According to GGA-PBEsol, ordered Rb0.8K0.2I (I4/mmm) has a Debye temperature from elastic constants of 113.2 K.